When a neutral Rh vacancy in RuRhAl12 (Amm2) (56-atom cell) is calculated with PBEsol, the density of electronic states g(E) within roughly 0.4 eV on either side of the Fermi level is 0.341 states/eV per atom.

We ran OFR2 on Mg4Ag4Bi3Sb (No. 107) and found that its calculated VBM–CBM gap is 0.00 eV.